When a single Zr adatom on bare tetragonal W2N(001), of the β-Mo2N type is calculated with RPBE (remark: the same calculation in r2SCAN+rVV10 missed its lab check on metal adatoms; the surface is metastable, as it has a lower form), the E_ads (vs. isolated atom, negative = bound) is -5.398 eV. We ran r2SCAN+rVV10 on a single W adatom on the Al(111) surface whose outermost layer is one-quarter Pd (remark: this method missed its lab check on metal adatoms; the adatom is metastable, as it's lower once it enters or rearranges the surface; the adatom is partly embedded, or the surface buckles under it; functionals disagree on its spin; the added element's arrangement is assumed) and found that its E_ads (vs. isolated atom, negative = bound) is -4.468 eV. We ran RPBE on a single Cu atom adsorbed on the Ag(111) surface at a biaxial tensile strain of 3% (remark: the same calculation in r2SCAN+rVV10 missed its lab check on metal adatoms) and found that its E_ads (vs. isolated atom, negative = bound) is -1.982 eV. When a single Pd adatom on 4H-SiC(0001) with one H bonded to each top Si atom is calculated with rev-vdW-DF2 (remark: the same calculation in r2SCAN+rVV10 missed its lab check on metal adatoms), the E_ads (vs. isolated atom, negative = bound) is -2.440 eV. When an individual cobalt adatom on a two-monolayer pseudomorphic molybdenum film on Ta(110) is calculated with r2SCAN+rVV10 (remark: this method missed its lab check on metal adatoms; the added element's arrangement is assumed), the E_ads (vs. isolated atom, negative = bound) is -4.096 eV. We ran RPBE on an isolated Mn adatom on Mo(211) (remark: the same calculation in r2SCAN+rVV10 missed its lab check on metal adatoms) and found that its E_ads (vs. isolated atom, negative = bound) is -3.185 eV. When N_1 on monolayer WS₂ is calculated with r2SCAN+rVV10 (remark: not checked against measurements; the adatom is metastable, as it's lower once it enters or rearranges the surface), the E_ads (vs. isolated atom, negative = bound) is -0.986 eV. We ran r2SCAN+rVV10 on an isolated Nb adatom on Rh(100) (remark: this method missed its lab check on metal adatoms; the adatom is metastable, as it's lower once it enters or rearranges the surface; the program warned about an electronic state) and found that its E_ads (vs. isolated atom, negative = bound) is -7.562 eV.